Simulation summary

Q: What does r2SCAN meta-GGA give for rhombohedral ZnZr(SO₄)₃ (R3c) (remark: has imaginary modes; without LO-TO splitting)?
A: The highest phonon wavenumber at q = 0 (without LO–TO splitting) is 1362 1/cm.

Task: estimate the r2SCAN+U result for hexagonal Zn₂Mo₃O₈ (P6₃mc) (at 300 kelvin).
Answer: third-order anharmonic force in classically sampled thermal configurations as a percent of the harmonic force 13, 100 × τ_4ph⁻¹/τ_total⁻¹ for heat-carrying modes 4 and wave-like tunneling share of κL in percent 3

Task: estimate the r2SCAN meta-GGA result for rhombohedral magnesium selenide (MgSe) (R3m) (remark: signs depend on the cell's orientation).
Answer: second-order non-linear optical coefficient d33 2.30 pm/V, second-order non-linear optical coefficient d31 -1.72 pm/V and second-order non-linear optical coefficient d22 0.98 pm/V

Task: estimate the r2SCAN meta-GGA result for orthorhombic Ga₂GeO₄F₂ (Pnma) (at 600 kelvin).
Answer: lattice heat conductivity 5.8 W/mK, lattice thermal conductivity κ_pure of isotopically pure material 5.9 W/mK, lattice thermal conductivity of a polycrystal with 100 nm grains 4.0 W/mK, lattice thermal diffusivity 1.7 mm²/s, constant-volume heat capacity 3.47 MJ/(m³ K) and anharmonic phonon linewidth as a percentage of phonon frequency (weighted by heat capacity) 3.0